KCuVN2 in #115 by r²SCAN => electronic DOS in a window of about ±0.2 eV centered on the Fermi energy 0.252 states/eV per atom, spin polarisation near the Fermi level 96.21 %, maximum site-projected spin moment 1.105 μB